DFT results

C3Hf2V2 in I4/mmm, No. 139 by SevenNet-0 (machine-learned potential) => Voigt–Reuss–Hill shear modulus 103.6 GPa, Hill Young's modulus E_H 264.8 GPa, elastic modulus C11 423.1 GPa, elastic modulus C12 60.83 GPa, elastic modulus C13 102.0 GPa, elastic modulus C33 414.5 GPa
ClCs3F2 in P-3m1, No. 164 by GGA-PBEsol => Voigt–Reuss–Hill shear modulus 8.87 GPa, Hill Young's modulus E_H 23.30 GPa, elastic modulus C11 30.35 GPa, elastic modulus C12 14.37 GPa, elastic modulus C13 16.84 GPa